DFT results

Compound, Space group, Theory, Result
ThCr2Si2-type SrCo₂P₂, -, r2SCAN, Co quadrupolar coupling magnitude 15.2 MHz; highest nuclear quadrupole resonance frequency of cobalt 3.26 MHz; EFG V_zz (P) 0.66 ×10²¹ V/m²; (V_xx − V_yy)/V_zz at the P site 0.00
Li2CdSiO4, Pnma, r2SCAN, m_e* (DOS) 0.44 m_e; 300 K effective density of conduction-band states N_C 7.4e+18 per cm³; energy difference between the first and second conduction bands 1.18 eV; effective mass (holes) 4.1 m_e; m_h* (DOS) 11 m_e; valence-band effective DOS at room temperature 9.5e+20 per cm³
La2RhSi3, P6/mmm, r2SCAN, worst-axis ρ_0λ 35.9 ×10⁻¹⁶ Ω m²
Ag₃NbF₈, No. 21, r2SCAN+rVV10, average volume per atom 18.6 Å³ per atom
FePO₄·H₂O, No. 15, r2SCAN+U, elastic stiffness C11 172 GPa; elastic stiffness C12 82.2 GPa; elastic stiffness C13 36.9 GPa; elastic stiffness C22 133 GPa; elastic stiffness C23 37.0 GPa; elastic stiffness C33 110 GPa
Tl₃UBr₂Cl₆, No. 12, r2SCAN+rVV10, magnetic moment on the uranium atom 1.11 μB
K₂AgCr₂O₈·2H₂O, No. 2, r2SCAN, O–H nearest-neighbor distance 0.99 Å; Cr–O nearest-neighbor distance 1.61 Å; Ag–O nearest-neighbor distance 2.12 Å; K–O nearest-neighbor distance 2.74 Å
Hf₂GeSb₃, No. 115, r2SCAN, Ge–Sb nearest-neighbor distance 2.79 Å; Hf–Ge nearest-neighbor distance 2.97 Å; Hf–Sb nearest-neighbor distance 2.97 Å